Simulation summary

When the reaction SiH4(g) + Cl* → H* + SiH3Cl(g) (exchange with a surface group; the two bonds swap partners) at a surface Si atom on Cl-passivated Si(110) (slab model with a 1.25 nm² lateral cell) is calculated with transition-state theory on HSE06-D3(BJ)//r2SCAN+rVV10 (remark: not checked against measurements; includes the strain of a crowded layer), the log10 of the reaction rate per free site in s⁻¹ from the gas at 1 Torr and 400 °C is -13.4, the log10 of the reaction rate per free site in s⁻¹ from the gas at 1 Torr and 600 °C is -9.7, the log10 of the reaction rate per free site in s⁻¹ from the gas at 1 Torr and 800 °C is -7.4, the log10 of the reaction rate per free site in s⁻¹ from the gas at 1 Torr and 1000 °C is -5.8 and the lg(k/s⁻¹), adsorbed state → TS, at 400 °C is -6.5.
When the etch step (*CH2)2(*O)SiF + HF(g) → (*CH2)2SiF2 + *OH (HF breaking the Si-O back bond; CH2 in place of two of the site's O neighbours) on α-cristobalite SiO<sub>2</sub>(101) slab terminated by 4.9 single Si–OH groups per nm² of surface (simulation box with 1.63 nm² in-plane area) is calculated with transition-state theory on HSE06-D3(BJ)//r2SCAN+rVV10 with a CCSD(T) cluster correction (remark: r2SCAN+rVV10 missed its lab check on barriers), the log10 of the reaction rate per free site in s⁻¹ from the gas phase at 1 Torr and 25 °C is -20.9, the log10 of the reaction rate per free site in s⁻¹ from the gas phase at 1 Torr and 250 °C is -10.9, the log10 of the reaction rate per free site in s⁻¹ from the gas phase at 1 Torr and 600 °C is -5.6, the log₁₀[k(25 °C)/s⁻¹] for reaction from the adsorbed complex is -20.5, the log₁₀[k(250 °C)/s⁻¹] for reaction from the adsorbed complex is -6.5 and the log₁₀[k(600 °C)/s⁻¹] for reaction from the adsorbed complex is 0.9.